Calculated properties

| crystal | symmetry | functional | calculated lowest direct bandgap [eV] |
|---|---|---|---|
| LuAgSSe | R-3m | HSE | 2.424 |